Computed values

Within HSE, monoclinic Ag₄Bi₃Ca₄Sb (space group #6) is found to have a ΔH_mix relative to CaAgSb (Pnma) and CaAgBi (Pnma) of 1.477 meV/atom.